DFT results

| Formula | Symmetry | Case | Method | Remark | Result |
|---|---|---|---|---|---|
| Pd₃MgO₆ | Cmmm | Li(Mg), 1 in 4 | r²SCAN | - | ΔE_sub 3.1 eV |
| V₄ZrHf | F4̄3m | neutral vanadium antisite on the zirconium site, 24-atom cell, from the pure elements | r2SCAN+rVV10 | doubtful: it includes the strain energy of another functional's geometry | ΔEf 0.2 eV |
| BiSc₂NaO₆ | R3 | Vac(O)× (4-fold site), 40-atom cell, from the pure elements | r²SCAN | - | ΔEf 2.5 eV |
| Ga₂CuLiSe₄ | I4̄2m | - | r²SCAN | - | average volume per atom 22 Å³/atom |